First-principles data

cubic WN (tungsten nitride) [Pm3̄m, No. 221], point defect Ru_W; RPBE on r²SCAN geometries (remark: not checked against measurements); Ru impurity formation energy, referenced to bulk Ru and bulk W 1.39 eV
adsorbate-free monoclinic ZrO₂(1̄11), reaction SiMe3(NMe2) → SiMe3* + NMe2* (dissociative adsorption), A = 1.33 nm² per surface cell; ωB97M-V//r²SCAN+rVV10 (remark: not checked against measurements); adsorption energy before reaction (negative if bound) -1.46 eV; overall reaction energy, from the separated reactants to the product -1.06 eV; energy of reaction from isolated reactants to product, at the best site identified -1.98 eV
reaction RhO(Cp)* → Rh(Cp)* + O* on Rh(111); rev-vdW-DF2 (remark: this method puts whole depositions too far uphill); energy change of the surface reaction, each species adsorbed on its own -0.27 eV
gaseous SiMeCl2, name: dichloro(methyl)silicon; binary-encounter-Bethe (BEB) theory on Hartree-Fock orbitals with an ωB97M-V threshold (remark: not checked against measurements); Maxwellian electron-impact ionization rate coefficient at T_e = 2 eV 3.3e-16 m³/s; Maxwellian electron-impact ionization rate coefficient at T_e = 3 eV 2.5e-15 m³/s; Maxwellian electron-impact ionization rate coefficient at T_e = 5 eV 1.6e-14 m³/s; Maxwellian electron-impact ionization rate coefficient at T_e = 10 eV 8.4e-14 m³/s
6-atom Ti cluster on bare TiN(111), ending in Ti, putative global minimum, unreacted with the surface; RPBE (remark: the same calculation in r2SCAN+rVV10 missed its lab check; a larger cell may hold a lower, longer shape; the program warned about an electronic state; the slab's magnetism may be an artefact); −E_form per atom of the adsorbed cluster, relative to isolated adatoms (positive = stable) 0.35 eV; energy to remove one atom from the cluster as an isolated adatom 0.26 eV
gas-phase dissociative electron attachment e⁻ + InMe2(OPh) → InMe(OPh)⁻ + CH3; B2GP-PLYP-D3(BJ)//ωB97X-D3(BJ) (remark: not checked against measurements); thermochemical threshold at 0 K 0.39 eV
gaseous WO2(OiPr)2, name: diisopropoxodioxotungsten; ωB97M-V//ωB97X-D3(BJ); energy change of the cation on relaxation from the neutral geometry -0.58 eV
amorphous InGaZnO4 (cooled at 3 K/ps), O atom (bonded to 1 Ga and 3 Zn; 3.07 Å from the defect) at interstitial H (charge -1; as a hydroxyl; nearest metals Ga at 2.6 Å, Ga at 2.6 Å, Zn at 3.1 Å, Zn at 3.1 Å and Zn at 3.2 Å); HSE06 on r²SCAN geometries (remark: such values missed their lab check; a learned potential made the glass; metals trap two of the electrons, and in HSE06 such forms are almost never as stable as charge +1; includes a lasting rearrangement of the glass); ¹⁷O quadrupole coupling C_Q (eQV_zz/h) -2.31 MHz
amorphous In-Ga-Zn oxide (In:Ga:Zn = 1:2:1), Ga atom (bonded to 5 O; 3.45 Å from the defect) at interstitial H (charge +1; as a hydroxyl; nearest metals In at 2.5 Å, Ga at 2.5 Å, In at 2.6 Å, Ga at 3.0 Å and Ga at 3.0 Å); DFT (r2SCAN) (remark: not checked against measurements; a learned potential made the glass; includes a lasting rearrangement of the glass; without the cell's charged background, about 0.2 eV higher per unit of positive charge; with the core hole its sign may differ); initial-state contribution to the Ga 1s binding energy shift from the average over Ga atoms in the defect-free film 0.08 eV; defect-induced initial-state shift in the Ga 1s binding energy of the same atom 0.12 eV
the gas-phase dissociation Al(MeCp)Me2⁻ (rearranged) → AlMe2⁻ + MeCp; ωB97M-V//ωB97X-D3(BJ) (remark: not checked against measurements; the ion is at best metastable); E_diss at 0 K 2.36 eV
6-cation-layer free-standing (0001) slab of hexagonal wurtzite AlN (P63mc), adsorption of OH⁻ at the positive polar face and H⁺ at the opposite face, each at an areal density of 4 per 33 Å², 2×2 cell; r²SCAN+rVV10 (remark: not checked against measurements); avg. bond length (cation layer no. 1 from the +P surface) 2.015 angstrom; avg. bond length (cation layer no. 2 from the +P surface) 1.856 angstrom; avg. bond length (cation layer no. 3 from the +P surface) 1.894 angstrom; avg. bond length (cation layer no. 4 from the +P surface) 1.893 angstrom; avg. bond length (cation layer no. 5 from the +P surface) 1.894 angstrom; avg. bond length (cation layer no. 6 from the +P surface) 1.880 angstrom
the gas-phase dissociation SbCl2(SMe)⁻ → SbCl(SMe) + Cl⁻; ωB97M-V//ωB97X-D3(BJ) (remark: not checked against measurements); E_diss at 0 K 1.50 eV
Sn(NMe2)4 adsorbed on Ru(0001), with a full layer of H in fcc hollows, coverage 0.99 per nm², reacted: split into SnC6H18N3 (on Ru) and C2H7N (with H from the surface, unbound), 1 Sn-N bond opened; vdW-DF2 (remark: not checked against measurements; other products may be lower); E_ads for reactive adsorption from the gas phase (negative if exothermic) -1.95 eV
GaN:La (16.7 cat%), layered hexagonal structure with the layers fixed flat, Ga₄₀La₈N₄₈ SQS supercell, one configuration, coherent with wurtzite (0001) at +2% biaxial strain; r²SCAN+rVV10 (remark: not checked against measurements); ΔE vs. wurtzite film 392.8 meV per formula unit
amorphous phase of In-Ga-Zn-O with 5:1:6 cation stoichiometry, O atom (neighbours Zn at 2.12 Å (which has 4 O), In at 2.13 Å (5 O), In at 2.16 Å (5 O), Zn at 2.17 Å (5 O); 2.27 Å from the defect) at an O vacancy (charge +2; the missing O was bonded to 1 In and 3 Zn; nearest metals Zn at 2.0 Å, In at 2.3 Å, Zn at 2.4 Å, Zn at 2.5 Å and In at 3.6 Å); DFT (r2SCAN) (remark: such values missed their lab check; a learned potential made the glass); ¹⁷O quadrupole coupling C_Q (eQV_zz/h) -2.66 MHz; quadrupolar asymmetry parameter η_Q 0.48
Al dopant in an asymmetrical Σ9 [11̄0] (111)/(1̄1̄5) tilt grain boundary of FCC Cu, solute coverage of one atom per 1.00 nm²; DFT (r2SCAN) (remark: only its sign was checked against measurements); effect of solute on work of separation, per solute atom, Rice-Wang (positive = cohesion-enhancing, negative = embrittling), ground-state solute site on either fracture surface 0.00 eV; ΔW_sep per unit area with the solute on its preferred fracture surface, at the most stable site 0.00 J m⁻²
monoclinic HfZrO₄ (hafnium zirconium oxide) [Pc, No. 7], point defect Va_Zr, polar orthorhombic phase, Hf and Zr in alternate (001) planes, charge -1, spin 1/2, about C1 symmetry, nucleus: Hf with 7 O at 2.02 to 2.24 Å, 4.57 Å from the atom with the most spin; r²SCAN on HSE06 geometries (remark: the state is in doubt; the isotropic part lacks core polarization); isotropic hyperfine coupling constant of ¹⁷⁷Hf 1.28 MHz; b(¹⁷⁷Hf) in A∥ = a + 2b 0.66 MHz
reaction MoCl₅(gas) + 5/2 H₂O(gas) ⟶ Mo(solid) + 5/4 O₂(gas) + 5 HCl(gas); ωB97M(2) with measured sublimation enthalpies (remark: the same calculation in ωB97M-V missed its lab check); ΔH_rxn(298 K) 5.49 eV
trigonal Pt₂Al₃ intermetallic [P3̄m1, No. 164], point defect Va_Pt; RPBE (remark: the same calculation in r2SCAN missed its lab check on diffusion in compounds); effective defect formation energy in the stoichiometric compound at 300 °C 1.40 eV
gas-phase dissociative ionization e⁻ + AlF3(NHMe2) → AlF3 + HNMe2⁺ + 2 e⁻; PBE0-D3(BJ)//ωB97X-D3(BJ) (remark: not checked against measurements); thermochemical threshold at 0 K 9.96 eV
the Σ9 (110) twist grain boundary in bcc Nb; r²SCAN + Landauer transport (remark: this method missed its lab check); areal resistance 0.703 fΩ m²; ⟨R⟩, average electron reflection probability 56.8 %; Landauer conductance per unit area 0.8078 ×10¹⁵ S/m²
V_O near the Al₂O₃/4H-SiC(0001) interface, 0.8 Å into the amorphous Al2O3 from interface 1, the Si face, (0001), of 4H-SiC against Al2O3, at a site bonded to 1 Al + 1 Si; HISS (remark: one site in one model; includes a wider rearrangement of the stack; a lower structure may be missing; the same calculation in HSE06 missed its lab check); (+2/0) charge transition level above the VBM of 4H-SiC 1.49 eV
cassiterite (SnO₂), migration of the Cu interstitial, path: the lowest for long-range travel along one line, charge +2; hybrid DFT (HSE06) (remark: not checked against measurements); diffusion barrier 0.29 eV; migration volume (positive if pressure raises the barrier) 0.9 Å³
bismuth adatom on free-standing single-layer 1T-SnS₂; dielectric-dependent range-separated hybrid r²SCAN (remark: a further charge may be stable); preferred charge state when the Fermi level lies at the middle of the band gap 1 e; most positive stable charge state 2 e; most negative stable charge state -1 e
rock-salt ZrN [Fm-3m], Ga on Zr's site; DFT (PBEsol) (remark: not checked against measurements); triply degenerate eigenvalue of the elastic dipole tensor (> 0 for dilatation of the crystal) -4.4 eV
isolated Rh⁰–Hg⁰ atom pair, lowest state found, referenced to the free atoms; scalar-relativistic PBE0 (remark: not checked against measurements); pair interaction energy at an interatomic distance of 2.6 Å -0.425 eV
addition channel of the gas-phase OsO₄ + NH₃ reaction leading to OsO₃(NH₂)(OH); ωB97M-V//ωB97X-D3(BJ) (remark: not checked against measurements); ΔH‡(298 K) relative to separated reactants on the singlet surface 124.8 kJ mol⁻¹
polar Pca2₁ phase of ZrO₂ with 3.12 cat.% Sc and F on 1.56% of anion sites, stress-free, one Zr₃₁ScO₆₃F SQS, homogeneous ferroelectric reversal, oxygen shifting across the cation planes via the Pbcm phase; DFT-LDA (remark: the same calculation in r2SCAN+rVV10 missed its lab check; real films switch at far lower fields); intrinsic coercive field from the maximum slope of the switching path, forward 14.2 MV/cm; intrinsic coercive field from max. dE/dP along the path, backward switching 14.2 MV/cm
reaction N(CH3)2* + NH3* → HN(CH3)2* + NH2* on N-terminated ε-TaN(10-11); harmonic transition-state theory on rev-vdW-DF2 (remark: this method missed its lab check on barriers); log₁₀(k_1/s⁻¹), forward step, per site with θ = 1 for each adsorbed reactant, T = 200 °C 1.5; log₁₀(k_1/s⁻¹), forward step, per site with θ = 1 for each adsorbed reactant, T = 300 °C 3.3; log₁₀(k_1/s⁻¹), forward step, per site with θ = 1 for each adsorbed reactant, T = 400 °C 4.6; log10 of the reverse rate constant in s⁻¹ at 300 °C, per site at unit coverages 1.3
GaN(101̄0) with one NH₂ on each surface Ga atom and one H on each surface N atom, surface Ga atom (bonded to 4 N; 1.7 Å below the surface's top heavy atom; one of 6 alike); r²SCAN ΔSCF on r²SCAN+rVV10 geometries (remark: its lab check passed, but had no case like this; its calibration, in a metal, may not carry over); Ga 2p3/2 CEBE (vs. vacuum, calibrated to one measured line) 1121.12 eV
gas-phase dissociative ionization e⁻ + MoCp2(OMe) → MoCp2 + OCH3⁺ (rearranged) + 2 e⁻; B2GP-PLYP-D3(BJ)//ωB97X-D3(BJ) (remark: not checked against measurements); thermochemical threshold at 0 K 10.00 eV
[TaCl(OH)₄(H₂O)](aq), octahedral structure, 2S + 1 = 1; ωB97M-V/SMD//B3LYP-D4 with no outer waters; HOMO level -10.162 eV; lowest unoccupied MO energy (orbital may be spatially diffuse) 0.640 eV; ΔG_solv (implicit solvent) -120.4 kJ mol⁻¹; dipole moment μ 7.53 D